Calculated properties

When a single Ar atom inserted into amorphous Ta36Si14N50 (mean over cells, without zero-point energy) is calculated with RPBE on rescaled r²SCAN geometries (remark: not checked against measurements; the glass itself settled at a site, which makes this unsure; a most stable site has a host atom moved to another place, and a lower one may have been missed; a learned potential made the glass), the solution energy of argon at the most stable site per atom, w.r.t. Ar gas is 3.16 eV. We ran RPBE on rescaled r²SCAN geometries on a single He atom inserted into amorphous WSi2 (in one cell, at the most stable site, with nearby atoms Si 2.41, Si 2.53, Si 2.55, Si 2.69, Si 2.70, Si 2.71, W 2.95, W 3.05, W 3.32, W 3.44, W 3.50 Å away, without zero-point energy) (remark: not checked against measurements; a most stable site has a host atom moved to another place, and a lower one may have been missed; a learned potential made the glass) and found that its solution energy of helium at the most stable site per atom, w.r.t. He gas is 1.38 eV. When a single Ar atom inserted into amorphous Ti35Si22N43 (mean over cells, without zero-point energy) is calculated with RPBE on rescaled r²SCAN geometries (remark: not checked against measurements; a most stable site has a host atom moved to another place, and a lower one may have been missed; a learned potential made the glass), the solution energy of argon at the most stable site per atom, w.r.t. Ar gas is 2.62 eV. When a single Ar atom inserted into amorphous Ta2N (in one cell, at the most stable site, with nearby atoms Ta 2.65, Ta 2.84, N 2.88, N 2.89, Ta 2.93, N 3.02, Ta 3.10, Ta 3.13, Ta 3.23 Å away, without zero-point energy) is calculated with RPBE on rescaled r²SCAN geometries (remark: not checked against measurements; a site's energy may be too low, if the glass itself settled; a most stable site has a host atom moved to another place, and a lower one may have been missed; a learned potential made the glass), the solution energy of argon at the most stable site per atom, w.r.t. Ar gas is 3.02 eV. When a single Ar atom inserted into amorphous MoN (in one cell, at the most stable site, with nearby atoms Mo 2.82, Mo 2.86, N 2.92, N 2.96, N 3.10, N 3.21, N 3.23, Mo 3.31, Mo 3.35, Mo 3.39, Mo 3.43 Å away, without zero-point energy) is calculated with PBEsol on rescaled r²SCAN geometries (remark: not checked against measurements; the glass itself settled at a site, which makes this unsure; a most stable site has a host atom moved to another place, and a lower one may have been missed; a learned potential made the glass), the solution energy of argon at the most stable site per atom, w.r.t. Ar gas is 2.60 eV. When a single Cl atom inserted into amorphous W36Si14N50 (mean over cells, without zero-point energy) is calculated with r2SCAN (remark: not checked against measurements; a cell of the glass isn't fully settled; a site's energy may be too low, if the glass itself settled; a most stable site has a host atom moved to another place, and a lower one may have been missed; a learned potential made the glass), the solution energy E_sol at the lowest-energy site (per atom, referenced to Cl2 gas) is -1.34 eV. When a single He atom inserted into amorphous Ta4N5 (in one cell, at the most stable site, with nearby atoms N 2.44, N 2.44, N 2.47, N 2.49, N 2.51, N 2.51, Ta 2.59, Ta 2.71, Ta 2.76, Ta 3.08, Ta 3.18 Å away, without zero-point energy) is calculated with RPBE on rescaled r²SCAN geometries (remark: not checked against measurements; a learned potential made the glass), the solution energy of helium at the most stable site per atom, w.r.t. He gas is 0.79 eV. When a single O atom inserted into amorphous W2C (mean over cells, without zero-point energy) is calculated with PBEsol on rescaled r²SCAN geometries (remark: not checked against measurements; a most stable site has a host atom moved to another place, and a lower one may have been missed; a learned potential made the glass), the absorption energy per atom at the most stable site relative to triplet-state O2 gas is -2.48 eV. We ran RPBE on rescaled r²SCAN geometries on a single Cl atom inserted into amorphous Ta50N32O18 (in one cell, at the most stable site, with nearby atoms Ta 2.45, Ta 2.47, Ta 2.60, O 2.68, O 2.70, O 2.79, O 2.80 Å away, without zero-point energy) (remark: not checked against measurements; a cell of the glass isn't fully settled; a most stable site has a host atom moved to another place, and a lower one may have been missed; a learned potential made the glass) and found that its solution energy E_sol at the lowest-energy site (per atom, referenced to Cl2 gas) is -1.03 eV. When a single H atom inserted into amorphous Ta4N (in one cell, at the most stable site, with nearby atoms Ta 1.92, Ta 1.99, Ta 2.00 Å away, without zero-point energy) is calculated with PBEsol on rescaled r²SCAN geometries (remark: not checked against measurements; a learned potential made the glass), the solution energy E_sol at the lowest-energy site (per atom, referenced to H2 gas) is -0.68 eV.